Calculated properties

Q: What does mBEEF give for CsYSnCl6 in P312 (-2.25% biaxial strain in the (0001) plane, other dimensions held)?
A: The energy relative to the unstrained cell is 6.629 meV/atom and the mean in-plane stress, positive in tension is -1.131 GPa.

Q: What does PBEsol give for InLaO3 in P63/mmc, hexagonal (-1% uniaxial deformation along [11-20])?
A: The energy relative to the unstrained cell is 0.656 meV/atom and the uniaxial stress, positive in tension is -1.360 GPa.

Q: What does PET-OMat-S (machine-learned potential) give for PdPtLa2P2 in P-6m2, hexagonal (+2% equibiaxial strain in (0001))?
A: The energy relative to the unstrained cell is 10.63 meV/atom and the mean in-plane stress, positive in tension is 3.975 GPa.

Q: What does EAM (force field) give for Ag2CuAu3 in C2/m, monoclinic (uniaxially strained by +3% along [010], zero transverse strain)?
A: The energy relative to the unstrained cell is 7.527 meV/atom and the uniaxial stress, positive in tension is 4.814 GPa.